{"formula": "Zr4MnN2", "sg": "Cmcm, no. 63", "xc": "r2SCAN", "largest magnetic moment from the spin density integrated over an atomic sphere [Bohr magnetons]": 3.07}
{"formula": "Cs2ZnCoO4", "sg": "Fddd, no. 70", "xc": "r2SCAN+U", "largest magnetic moment from the spin density integrated over an atomic sphere [Bohr magnetons]": 2.96}
{"formula": "RuZn3", "sg": "I4/mmm", "xc": "r2SCAN", "largest magnetic moment from the spin density integrated over an atomic sphere [Bohr magnetons]": 0.72}
{"formula": "VCr2B6", "sg": "P6/mmm, no. 191", "xc": "r2SCAN", "largest magnetic moment from the spin density integrated over an atomic sphere [Bohr magnetons]": 1.97}